{"compound": "Pt4Cu3", "space_group": "C2/m", "method": "r2SCAN", "formation energy [eV atom⁻¹]": -0.1}